DFT results

compound & space group & system & functional & remark & result \\
\hline
Sr$_{2}$ZnAsBi & No. 11 & - & PBEsol & - & shear modulus (VRH average) 16.83 GPa; Young's modulus (Voigt–Reuss–Hill average) 42.83 GPa; Poisson's ratio (Voigt–Reuss–Hill average) 0.272; longitudinal sound speed in the polycrystalline material 3.090 km s⁻¹; transverse elastic wave velocity in the polycrystal 1.728 km s⁻¹; Debye characteristic temperature from elastic data 182.5 K \\
TlMgInI$_{2}$Br$_{4}$ & No. 5 & - & LDA & - & formation energy -1.2 eV per atom \\
Li$_{3}$YSc$_{2}$S$_{3}$Te$_{3}$ & No. 157 & +0.8% biaxial strain in the (10-10) plane & r2SCAN & without LO-TO splitting & maximum zone-center phonon frequency (no LO-TO splitting) 374 cm^-1 \\
KAlTe$_{2}$ & No. 140 & - & r²SCAN+D3(BJ) & - & formation energy -1.0 eV per atom \\